At the scalar-relativistic CCSD(T) level, an isolated pair of neutral Zn atoms (lowest electronic state found, relative to the separate atoms) (remark: not checked against measurements) shows an E_int at R = 0.7 Å of 456.6 eV, an E_int at R = 0.8 Å of 272.7 eV, an E_int at R = 1 Å of 102.7 eV, an E_int at R = 1.1 Å of 63.08 eV, an E_int at R = 1.2 Å of 39.83 eV and an E_int at R = 1.3 Å of 25.90 eV.
At the scalar-relativistic MP2 level, the B–Cd pair (neutral atoms, isolated) (lowest state found, E(AB) − E(A) − E(B)) (remark: not checked against measurements) shows an E_int at R = 0.4 Å of 947.3 eV, an E_int at R = 0.45 Å of 696.1 eV, an E_int at R = 0.5 Å of 526.1 eV, an E_int at R = 0.6 Å of 307.9 eV, an E_int at R = 0.7 Å of 178.6 eV and an E_int at R = 0.8 Å of 106.0 eV.